Simulation summary

At the RPA@PBEsol//r2SCAN+rVV10 level, SiCl$_{4}$ adsorbate on OCH$_{3}$-modified α-cristobalite SiO$_{2}$(101) (OCH$_{3}$: 4.9 nm⁻²) (coverage 0.61 × 10¹⁴ cm⁻², molecular state) (remark: not checked against measurements; distant slab atoms move, so it may depend on the cell's size; at best metastable, as a reacted form is lower in r2SCAN+rVV10) shows an adsorption energy, defined as E(adsorbate/surface) − E(surface) − E(free adsorbate) of -0.21 eV.
At the r2SCAN ΔSCF on r2SCAN+rVV10 geometries level, a surface Ni atom (bonded to 6 Si, and to Si of the adsorbate; 1.3 Å below the adsorbate-free surface's top heavy atom) beside reacted SiH2 (split into SiH (on Ni and Si) and H (on Ni)) on bare (010) surface of NiSi (space group Pnma, b < a and b < c) (at a coverage of 0.89/nm²) (remark: its lab check passed, but had no case like this; the thin slab distorts; the surface is metastable, as it has a lower form; its calibration, in a metal, may not carry over; other products may be lower) shows an E$_{B}$(Ni 2p3/2) (E$_{F}$ = 0, calibrated to one experimental line) of 853.41 eV.
At the rev-vdW-DF2//r2SCAN+rVV10 level, SiMe3(NHSiMe3) adsorbed on bare monoclinic HfO2(-111) (coverage 0.76 × 10¹⁴ cm⁻², molecular state) (remark: not checked against measurements; at best metastable, as a reacted form is lower in r2SCAN+rVV10) shows an adsorption energy, defined as E(adsorbate/surface) − E(surface) − E(free adsorbate) of -1.13 eV.
According to r2SCAN+rVV10//rev-vdW-DF2, the reaction SiO* → O* + Si* on Si-terminated Mo3Si(110) (remark: the same calculation in rev-vdW-DF2 missed its lab check) has an E$_{a}$ from the adsorbed reactant of 0.84 eV and a TS energy vs. gas-phase reactant of -2.27 eV.
At the B2GP-PLYP-D3(BJ)//ωB97X-D3(BJ) level, the gas-phase dissociation SnCl2(OtBu) → SnCl(OtBu) + Cl (remark: not checked against measurements) shows a bond cleavage energy at 0 K of 1.74 eV.
According to r²SCAN, Au$_{2}$HfAl [Fm-3m, no. 225] (cell and coordinates from the r²SCAN meta-GGA) (remark: the lattice has imaginary phonons at 295 K in one or more functionals) has a G/A (ballistic) across (001) of 0.521 ×10¹⁵ S/m², a G/A (ballistic) across (110) of 0.549 ×10¹⁵ S/m² and a G/A (ballistic) across (111) of 0.584 ×10¹⁵ S/m².
According to r2SCAN+rVV10, Zn/Si co-substituted wurtzite AlN with cation-site fractions of 8.33% Zn and 8.33% Si ((0001)-oriented film at +2% biaxial strain, single Al$_{40}$Zn$_{4}$Si$_{4}$N$_{48}$ special quasirandom structure) (remark: this method missed its lab check) has a kt² of 10.1 %.
According to binary-encounter-Bethe (BEB) theory on Hartree-Fock orbitals with an ωB97M-V threshold, gaseous BCpCl2 (name: dichloro(cyclopentadienyl)borane) (remark: not checked against measurements) has an electron-impact ionisation rate coefficient for Maxwellian electrons at kT = 2 eV of 4.7e-16 m³/s, an electron-impact ionisation rate coefficient for Maxwellian electrons at kT = 3 eV of 3.6e-15 m³/s, an electron-impact ionisation rate coefficient for Maxwellian electrons at kT = 5 eV of 2.3e-14 m³/s and an electron-impact ionisation rate coefficient for Maxwellian electrons at kT = 10 eV of 1.2e-13 m³/s.
At the RPBE//rev-vdW-DF2 level, SiH2I2 adsorbed on Si-terminated PtSi(011) (axes b < a < c) precovered with 3.8 CH2CHCH2 per nm² (1.58 nm² cell) (remark: the same calculation in rev-vdW-DF2 missed its lab check on clean surfaces; it binds differently on the clean surface) shows a weakening of adsorption relative to the clean surface (positive if weaker) of 0.24 eV.
At the ωB97M-V//ωB97X-D3(BJ) level, the gas-phase dissociation IrF3(NH2)⁻ → IrF3⁻ + NH2 (remark: not checked against measurements; a ground state's spin is unsure) shows a dissociation energy (T = 0 K) of 3.55 eV.
According to CCSD(T)//PBE0-D3(BJ), the gas-phase reaction Ti(NHtBu)(OMe)3 → Ti(NH2)(OMe)3 + Me2C=CH2 (remark: not checked against measurements) has an enthalpy change of the reaction at 298 K of 77.4 kJ mol⁻¹.
At the ωB97M-V//PBE0-D3(BJ) level, the gas-phase reaction As(NMe2)3 + HF → AsF(NMe2)2 + HNMe2 (remark: not checked against measurements; the reactants first form a complex; the barrier from the reactants' complex may be much higher) shows a ΔH‡ (298 K), one step, relative to separated reactants of -0.9 kJ mol⁻¹, a ΔG^‡ at 298 K, 1 bar for one step, referenced to isolated reactants of 43 kJ mol⁻¹, a ΔG^‡ at 500 K, 1 bar for one step, referenced to isolated reactants of 73 kJ mol⁻¹ and a ΔG^‡ at 700 K, 1 bar for one step, referenced to isolated reactants of 103 kJ mol⁻¹.
According to r2SCAN + T-matrix and Boltzmann transport, Sc incorporated on the In sublattice in ZnInGaO$_{4}$ [R3m, no. 160] (ordered structure, neutral defects, concentration 1 × 10²⁰ cm⁻³, directionally averaged) (remark: this method missed its lab check; the real, disordered material conducts heat much less well) has a lattice thermal conductivity κ$_{L}$ at 300 K in the mass-only approximation for defect scattering of 23.5 W/mK and a lattice thermal conductivity at 300 K with defect scattering from force-constant changes only of 24.5 W/mK.
At the HISS level, O_i in a-In-Ga-Zn-O (In:Ga:Zn = 4:1:1) (at a site where it rests at charge 0 as a peroxide ion, with O bonded to Ga at 1.94 Å, Zn at 2.11 Å, In at 2.47 Å, and O bonded to In at 2.25 Å, In at 2.29 Å, Fermi level at the conduction band minimum, against ½O2) (remark: a learned potential made the glass; not checked against measurements, and a related check on crystals missed; a single hole may be bound too weakly; one site in one model) shows an E$_{f}$ (q = -1) of -0.44 eV.
At the ωB97M-V/SMD//B3LYP-D4 with 12 explicit outer waters level, aqueous C3H4N2 (singlet, protonated at ring N; ligand, in any protonation state: imidazole) shows an average total charge on the outer waters (IAO analysis) of -0.07 e.
At the PBEsol level, Ni$_{5}$Al$_{3}$ [Cmmm, no. 65] (with b the longer of the a and b axes) (remark: not checked against measurements) shows an a-axis ρ₀λ figure of merit in the constant-mean-free-path approximation of 11.0 ×10⁻¹⁶ Ω m², a (ρ₀λ)_b, constant mean free path of 17.3 ×10⁻¹⁶ Ω m², a product of bulk resistivity and electron mean free path for current along c, with constant mean free path of 10.8 ×10⁻¹⁶ Ω m² and a ρλ averaged over directions at constant λ of 12.4 ×10⁻¹⁶ Ω m².
According to transition-state theory on HSE06-D3(BJ)//r2SCAN+rVV10, trimethoxy(phenyl)silane adsorbed on amorphous Al$_{2}$O$_{3}$ with 7.2 OH/nm² (supercell area 2.22 nm², p$_{gas}$ = 10 Pa) (remark: not checked against measurements; one patch of a glass that a learned potential made; the slab has a lower form) has a log10 of the equilibrium fractional coverage by the intact molecule at 250 °C, ignoring reactions of -1.5.
At the DD-r2SCAN + one-dimensional multiphonon theory with HSE06 coupling level, Zr incorporated on the La sublattice in hexagonal La$_{2}$O$_{3}$ [P-3m1, no. 164] (M$_{tot}$ = 0 μ_B at q = +1, M$_{tot}$ = 1 μ_B at q = 0, metastable state at q = +1) (remark: from an extrapolated curve; near or past the s-wave limit, so it only shows fast capture; such values missed their lab check badly, and real capture can be far faster) shows a direct multiphonon electron capture cross-section at 300 K, charge state +1 of 1.6e-13 cm².
According to r2SCAN+rVV10, the reaction Si-O + H2O → Si-OH + H-O of one molecule with one Si-O bond in CH$_{2}$-bridged OSG (SiCOH) with CH$_{2}$ at 25% of the bridging sites (modeled as Si$_{32}$C$_{16}$O$_{48}$H$_{32}$) (at one typical 1.63 Å bond of the attacked SiO4 unit, leaving O shared by 2 Si with a bond angle of 144°, product-state values) (remark: the glass is a bond-switching model) has a net atomic charge on the attacked Si (Bader) of 3.26 e, a Bader charge on the leaving O atom of -1.44 e, a Bader charge q of the O from the incoming molecule of -1.49 e and an atoms-in-molecules (AIM) net charge of the transferred hydrogen of 0.63 e.
At the transition-state theory on ωB97M-V//r2SCAN+rVV10 with a CCSD(T) cluster correction level, the ligand transfer F* + Al(CH3)3 → CH3* + AlF(CH3)2, which hands CH3 to a top Si atom (originally bonded to 3 N and 1 F) on β-Si$_{3}$N$_{4}$(0001) slab whose surface carries 6.0 F atoms and 6.0 NH species per nm² (1.50 nm² surface cell) (remark: r2SCAN+rVV10 missed its lab check on barriers; a higher saddle may lie on the way) shows a log10 of the rate per vacant site in s⁻¹ for barrier crossing from the gas phase, 1 Torr and 150 °C of -12.4, a log10 of the rate per vacant site in s⁻¹ for barrier crossing from the gas phase, 1 Torr and 250 °C of -10.3, a log10 of the rate per vacant site in s⁻¹ for barrier crossing from the gas phase, 1 Torr and 350 °C of -8.9, a log10 of the first-order rate constant in s⁻¹ for reaction of the adsorbed reactant at 150 °C of -7.6, a log10 of the first-order rate constant in s⁻¹ for reaction of the adsorbed reactant at 250 °C of -4.0 and a log10 of the first-order rate constant in s⁻¹ for reaction of the adsorbed reactant at 350 °C of -1.6.
According to ωB97M-V//ωB97X-D3(BJ), the gas-phase dissociative electron attachment e⁻ + Mo(NtBu)Cl2 → Mo(NtBu)Cl + Cl⁻ (remark: not checked against measurements) has a thermodynamic threshold energy at 0 K of 0.65 eV.
According to DLPNO-CCSD(T)/CBS//B3LYP-D4 plus ωB97M-V/SMD solvation with no outer waters, the aqueous 1:1 reaction of [Au(H$_{2}$O)$_{4}$]³⁺ with the SO$_{4}$²⁻ anion yielding [Au(HSO$_{4}$)(OH)(H$_{2}$O)$_{2}$]⁺ plus H$_{2}$O (ligand, in any protonation state: sulfate) (remark: the same calculation in ωB97M-V/SMD missed its lab check; the method's mean absolute error on like measurements is 9.5 log units) has a log10 of the complex formation constant at 25 °C of 33.5.
According to harmonic transition-state theory on optB88-vdW//rev-vdW-DF2, the surface reaction CH$_{3}$C(O)O_ads → CH$_{2}$C(O)O_ads + H_ads on single-crystal Ir(111) (remark: the same calculation in rev-vdW-DF2 missed its lab check on barriers) has a log10 k$_{f}$(200 °C) in s⁻¹ of -1.4, a log10 k$_{f}$(300 °C) in s⁻¹ of 1.0, a log10 k$_{f}$(400 °C) in s⁻¹ of 2.7 and a log10 of the reverse rate constant in s⁻¹ at 300 °C, per site at unit coverages of 5.3.
According to RPBE ΔSCF on r2SCAN+rVV10 geometries, a Ti atom (bonded to 4 F, and to Co of the surface) of intact adsorbed TiF4 on pristine CoSi$_{2}$(111) terminated by a complete Si–Co–Si triple layer (at a coverage of 0.91/nm²) (remark: its lab check passed, but had no case like this; its calibration, in a metal, may not carry over; less sure for a transition metal in a compound) has an E$_{B}$(Ti 2p3/2) (E$_{F}$ = 0, calibrated to one experimental line) of 455.86 eV.
At the PBE0-D4//rev-vdW-DF2 level, solid Os(C7H10)(C6H6) (C7H10 has SMILES CC1=CCCC=C1) (molecular crystal, space group P212121, 4 formula units per primitive cell, hypothetical packing copied from the Ru analogue) (remark: the same calculation in rev-vdW-DF2 missed its lab check on differences between like compounds) shows an electronic sublimation energy (no vibrational corrections) of 92.8 kJ mol⁻¹, a heat of sublimation at 298 K (approximated as static energy − 2RT) of 87.9 kJ mol⁻¹ and a D4 London dispersion contribution to the sublimation energy (no vibrations) of 101.9 kJ mol⁻¹.
According to vdW-DF2, atomic H adsorbed on Pt(111), with a quarter layer of O in fcc hollows (2×2) (surface coverage 0.94 /nm²) (remark: not checked against measurements) has an adsorption energy, defined as E(adsorbate/surface) − E(surface) − E(free adsorbate) of -2.59 eV and an E$_{ads}$ (vs. ½ H$_{2}$) of -0.14 eV.
At the a mean-field microkinetic model on rev-vdW-DF2 (worse than guessing on published processes) level, two-step thermal ALD of Rh on Rh(211), with a [RhCl(PF3)2]2 dose followed by a H2O dose (doses: 10 Pa for 2 s then 100 Pa for 10 s, with 5 s purges) (remark: this model missed its lab check; every site acts as a step edge in the model; saturation is unsure, as dense layers rebuild the surface; no growth of Rh, with solid RhO2 favoured; that may be false, as this functional puts deposition too far uphill; not yet steady) shows a net GPC (Rh, 100 °C) of 0.12 atoms/nm².
According to B2GP-PLYP-D3(BJ)//ωB97X-D3(BJ), the gas-phase dissociative electron attachment e⁻ + FeCl → Fe⁻ + Cl (remark: not checked against measurements; a ground state's spin is unsure) has a thermodynamic threshold energy at 0 K of 3.33 eV.
At the optB88-vdW//rev-vdW-DF2 level, the elementary step CH$_{3}$OH* → CH$_{3}$* + OH* on Si-terminated RhSi(011) in the MnP structure (b < a < c setting) (remark: not checked against measurements) shows a reaction energy for separately adsorbed reactants and products of -1.76 eV.
According to ωB97X-D3(BJ), gaseous Mn(OH)2⁺ (quintet, cation of: dihydroxomanganese) has a Hirshfeld charge on Mn of 1.00 e, a charge on each hydroxyl ligand (Hirshfeld) of 0.00 e, a Hirshfeld N$_{α}$ − N$_{β}$ for the Mn atom of 3.85 and a Hirshfeld spin population per hydroxo ligand of 0.08.
At the ωB97M-V//ωB97X-D3(BJ) level, the gas-phase dissociation Mo(NtBu)Br → Mo(NtBu) + Br (remark: not checked against measurements; a ground state's spin is unsure) shows a bond cleavage energy at 0 K of 4.31 eV.
According to PBEsol, N incorporated on the As sublattice in zinc blende InAs (charge state q = 0) (remark: the host's gap nearly or wholly closes in this functional) has a k$_{stretch}$(N–In) for the 4 nearest In atoms of 4.3 eV/Å².